Computed values

| Crystal | Space group | Functional | Density of states within about 0.2 eV of the Fermi level [states/eV per atom] | Mean Fermi velocity [10⁵ m/s] | Shear modulus (Hill average) [GPa] | Young's modulus (Hill average) [GPa] | Elastic constant C11 [GPa] | Elastic constant C12 [GPa] |
|---|---|---|---|---|---|---|---|---|
| WP | P-6m2 | PBE | 0.377 | 6.878 | 145.1 | 362.8 | 371.7 | 135.1 |